Computed values

According to DFT (r2SCAN), Cd3SeTe2 [Imm2] (+1.5% biaxial strain in the (010) plane, other dimensions held) has an electron effective mass of 0.08 m_0.
At the DFT-PBEsol level, Zr₄CN₃ [R3̄m, rhombohedral] ((101̄0) biaxial strain, ε = -0.75%) shows a unit-cell parameter c of 31.49 Å, a ρ of 7.298 g/cm3, an avg. NN distance rNN of 2.273 Å, a minimum distance from C to its nearest neighbors of 2.281 Å, a maximum first-shell C–neighbour separation r_max of 2.290 Å and a (101̄0) out-of-plane strain of 0.518 %.
At the DFT-PBE level, Ta₂O₅ [I4/mmm, tetragonal] (remark: doubtful: it includes the strain energy of another functional's geometry) shows a relative total energy (Pmm2 phase taken as zero) of 71.97 meV/atom.
At the DFT (LDA) level, alpha-LiAlO₂ [R3̄m, rhombohedral] (+1% (112̄0) biaxial strain, out-of-plane dimension fixed) shows a total (electronic + ionic) dielectric constant of 12.